orthorhombic ordered AlP0.2As0.8(100) surface (Imm2), slab thickness = 6.0 Å by HSE06@PBE → calculated smallest direct gap 1.163 eV